Computed values

MgHfO₃ in I4/mcm / DFT (LDA) / energy of formation: -3.4 eV per atom
SrAgAs in P6₃/mmc / DFT (r2SCAN) (remark: doubtful: the gap is so narrow that the bands may be crossed or inverted) / calculated smallest direct gap: 0.075 eV
BeZnS₂ in P3m1, biaxially strained by -1.5% in the (0001) plane / DFT (PBE) / static permittivity: 8
CaMgOS in Pmmm / DFT (PBE) / energy of formation: -1.8 eV per atom
InGa5P3As3 in Cm, -2.25% biaxial strain in the (001) plane, other dimensions held / HSE06@PBE / calculated band gap: 1.6 eV
CdSnTeSe in P-6m2 / rev-vdW-DF2 (remark: doubtful) / density of states within about 0.2 eV of the Fermi level: 0.087 states/eV per atom
MgHg₃Zn₄S₈ in Pm, uniaxial strain ε = +1.5% along [100] / DFT (LDA) / hole mass (harmonic mean over directions): 0.261 m_e
Al8P7As in Cm, on the lattice of Ga8P7As / HSE06@PBE / calculated smallest direct gap: 1.262 eV
Fe3NiB4 in Pm / DFT (PBE) / net moment: 0.3 μB per atom
Co₂NiIn in I4/mmm / DFT (PBE) / volume: 13 Å³ per atom
ordered Cd₀.₂₅Mg₀.₇₅O in P-4m2 / DFT (PBE) / energy of formation: -2.2 eV per atom
Hf₃Zr₂CN₄ in R3m, biaxially strained by -1% in the (10-10) plane / DFT (PBEsol) / volume: 12 Å³ per atom
CdSnO₃ in C2/m, biaxially strained by -1.6% in the (100) plane / MACE-MPA-0 (machine-learned potential) / energy relative to the unstrained cell: 3.144 meV/atom / mean in-plane stress, positive in tension: -2.309 GPa
In4B4As3Sb5 in Pmm2 / PET-OMat-S (machine-learned potential) / shear modulus (Hill average): 18.27 GPa / Young's modulus (Hill average): 49.66 GPa / Poisson's ratio (Hill average): 0.359 / Vickers hardness (empirical estimate): 2.759 GPa / longitudinal speed of sound in a polycrystal: 3.807 km/s / transverse speed of sound in a polycrystal: 1.786 km/s
VSeTe in P3m1 / SCAN / density of states within about 0.4 eV of the Fermi level: 0.331 states/eV per atom / spin polarisation near the Fermi level: 1.46 % / largest spin moment on one atom: 1.261 μB
RuNiSi4 in R-3m / SCAN (remark: doubtful: it includes the strain energy of another functional's geometry) / energy of formation: -0.3 eV per atom